Calculated properties

| compound | space group | method | result |
|---|---|---|---|
| Y2Cu2Au | P4/mbm | r²SCAN | ρλ along the worst axis 14.8 ×10⁻¹⁶ Ω m² |
| V$_{6}$Mo$_{5}$Mn | Immm, #71 | r²SCAN | ρλ along the worst axis 15.2 ×10⁻¹⁶ Ω m² |
| Sc$_{5}$NbGa$_{6}$ | C2/m, #12 | r²SCAN | ρλ along the worst axis 33.5 ×10⁻¹⁶ Ω m² |
| Sc$_{3}$Au$_{4}$Zn$_{2}$ | Amm2, #38 | r²SCAN | ρλ along the worst axis 28.4 ×10⁻¹⁶ Ω m² |
| ZrPdGe | P2$_{1}$/m, #11 | r²SCAN | ρλ along the worst axis 75.6 ×10⁻¹⁶ Ω m² |
| Ag4Zn5Ga2 | P2/m | r²SCAN | ρλ along the worst axis 14.8 ×10⁻¹⁶ Ω m² |
| Ti$_{6}$CoGa$_{2}$ | P-62m, #189 | r²SCAN | ρλ along the worst axis 22.9 ×10⁻¹⁶ Ω m² |
| Rh$_{5}$Ga$_{2}$Si | Pbam, #55 | r²SCAN | ρλ along the worst axis 32.1 ×10⁻¹⁶ Ω m² |
| PdPtAu$_{4}$ | Amm2, #38 | r²SCAN | ρλ along the worst axis 13.2 ×10⁻¹⁶ Ω m² |
| BaCa$_{2}$Au$_{6}$ | Immm, #71 | r²SCAN | ρλ along the worst axis 26.2 ×10⁻¹⁶ Ω m² |
| MgZrPd$_{2}$Cu$_{2}$Al$_{2}$ | P-4m2, #115 | r²SCAN | ρλ along the worst axis 14.2 ×10⁻¹⁶ Ω m² |
| La2NiIr3Al4 | P-4m2 | r²SCAN | ρλ along the worst axis 24.1 ×10⁻¹⁶ Ω m² |
| Sc$_{6}$PdSn$_{2}$ | P-62m, #189 | r²SCAN | ρλ along the worst axis 82.9 ×10⁻¹⁶ Ω m²; transport spin polarisation 21 % |
| Pd$_{5}$Au | C2/m, #12 | r²SCAN | ρλ along the worst axis 8.61 ×10⁻¹⁶ Ω m²; transport spin polarisation 12 % |
| NbW | P4/nmm, #129 | r²SCAN | ρλ along the worst axis 7.84 ×10⁻¹⁶ Ω m² |
| La$_{5}$Cu$_{2}$Ga$_{5}$ | C2/m, #12 | r²SCAN | ρλ along the worst axis 42.4 ×10⁻¹⁶ Ω m² |
| Y$_{4}$Ni$_{2}$Pd | I-42d, #122 | r²SCAN | ρλ along the worst axis 39.8 ×10⁻¹⁶ Ω m² |
| LaNi$_{2}$B$_{2}$C (lanthanum nickel borocarbide) | I4/mmm, #139 | r²SCAN | ρλ along the worst axis 20.5 ×10⁻¹⁶ Ω m² |
| Ta2FeNi | Amm2 | r²SCAN | ρλ along the worst axis 54.0 ×10⁻¹⁶ Ω m² |
| Ca2Ir3Al9 | C2/c | r²SCAN | ρλ along the worst axis 47.3 ×10⁻¹⁶ Ω m² |
| MgIn$_{9}$Bi$_{2}$ | P4/mmm, #123 | r²SCAN | ρλ along the worst axis 15.4 ×10⁻¹⁶ Ω m² |
| LaNiBN | P4/nmm, #129 | r²SCAN | ρλ along the worst axis 20.0 ×10⁻¹⁶ Ω m² |
| Zr$_{2}$N | R-3m, #166 | r²SCAN | ρλ along the worst axis 44.3 ×10⁻¹⁶ Ω m² |
| Ca2Pt3AgSi4 | P-4m2 | r²SCAN | ρλ along the worst axis 41.1 ×10⁻¹⁶ Ω m² |
| Y$_{4}$PtTe$_{2}$Se | P2/m, #10 | r²SCAN+rVV10 | ρλ along the worst axis 43.5 ×10⁻¹⁶ Ω m² |
| Sc$_{4}$AsS$_{3}$ | Cmmm, #65 | r²SCAN | ρλ along the worst axis 13.3 ×10⁻¹⁶ Ω m² |
| Sc2Pd3Au4 | C2/m | r²SCAN | ρλ along the worst axis 17.1 ×10⁻¹⁶ Ω m² |
| Sc3Cr2Mn7 | C2 | r²SCAN | ρλ along the worst axis 65.7 ×10⁻¹⁶ Ω m² |
| Ba$_{4}$SrAl$_{5}$Ge | P-6m2, #187 | r²SCAN | ρλ along the worst axis 80.2 ×10⁻¹⁶ Ω m² |
| La$_{2}$Rh$_{2}$In$_{3}$ | C2/m, #12 | r²SCAN | ρλ along the worst axis 25.4 ×10⁻¹⁶ Ω m² |
| TiRhIn | P-62m, #189 | r²SCAN | ρλ along the worst axis 45.5 ×10⁻¹⁶ Ω m²; transport spin polarisation 4 % |
| Hf$_{3}$MoMn$_{8}$ | P1, #1 | r²SCAN | ρλ along the worst axis 35.2 ×10⁻¹⁶ Ω m²; transport spin polarisation 6 % |